Computed values

When an O atom (neighbours Ga at 1.84 Å (which has 4 O), In at 2.01 Å (4 O), In at 2.31 Å (6 O)) in amorphous In-Ga-Zn oxide (In:Ga:Zn = 2:1:3) (defect-free, quenched sample 6, 1 eV broadening, energy scale calibrated to ZnO's measured peak) is calculated with LAK with a full core hole on r²SCAN geometries (remark: not checked against measurements; a learned potential made the glass), the O K-edge absorption intensity at the top of peak 1 of 2 (as a cross section) is 0.93 Mb and the O K-edge XAS peak cross-section (peak 2 of 2) is 0.51 Mb.
We ran LAK with a full core hole on r²SCAN geometries on the mean spectrum of 8 random O atoms in a-In–Ga–Zn–O with cation ratio In:Ga:Zn = 2:3:1 (no defects, quench #1, broadening = 1 eV, energy calibrated to expt. ZnO peak) (remark: not checked against measurements; a learned potential made the glass) and found that its O K-edge XAS cross section at the maximum of the sole peak is 0.98 Mb.